Simulation summary

WMoSSe3 (space group P3m1, No. 156) / GGA-PBEsol / calculated largest energy gap near the Fermi level: 0.431 eV / calculated gap between the highest occupied and lowest unoccupied levels: 0.431 eV
ordered Sc0.8In0.2N (space group C2/m, No. 12), O-for-N substitution (ON) (next to 1 In and 5 Sc), on 1 of 15 sublattice sites / GGA-PBE / lattice constant a: 10.65 angstrom / lattice constant b: 3.223 angstrom / lattice parameter c: 7.881 angstrom / mean dopant–neighbour distance over the 6 closest atoms: 2.328 angstrom / ΔV_atom/V_atom: -0.146 %
NiAl5 (space group Cmmm) / GGA-PBE / lattice constant a: 3.892 angstrom / lattice constant b: 11.81 angstrom / lattice parameter c: 3.913 angstrom
TiTaSi4 (space group P21/m, No. 11) / DFT-LDA / mean density of states in a window of roughly ±0.4 eV centred on E_F: 0.402 states/eV per atom
NbW (space group Cmmm, No. 65), (1 0 0) facet, film 8.1 angstroms in thickness / GGA-PBE / average nearest-neighbor distance: 2.695 angstrom / film thickness (nucleus to nucleus): 6.362 angstrom / minimum nearest-neighbour distance: 2.637 angstrom
Cs2TiF6 (space group P-3m1, No. 164) / DFT-LDA / enthalpy of formation: -3.51 eV/atom
Co2Cu (space group P-3m1, No. 164) / MACE-MPA-0 (machine-learned potential) / G_VRH: 87.34 GPa / Hill-averaged Young's modulus: 224.9 GPa / elastic constant C11: 323.9 GPa / elastic constant C12: 129.1 GPa / elastic constant C13: 86.01 GPa / elastic constant C33: 338.5 GPa
NaTiWO4 (space group P3m1), sheet, 1 layer / HSE / calculated bandgap: 0.00 eV
zinc-blende Sn0.5Ge0.5, (1 1 0) facet, 6.5-Å-thick slab passivated with hydrogen / GGA-PBEsol / E_vac − E_VBM: 4.60 eV
Fe2Pt8CoNi5 (space group I-42m) / DFT-LDA / net magnetization: 0.79 Bohr magnetons per atom
hP12-WB2, Cl-for-B substitution (ClB) (site 1 of 3), on 1 of 32 sublattice sites / GGA-PBEsol / energy of substitution: 5.96 eV
YScN2 (space group P4/mmm, No. 123), (1 1 0) facet, film 4.7 angstroms in thickness / r2SCAN+rVV10 / E_vac − E_CBM: 2.22 eV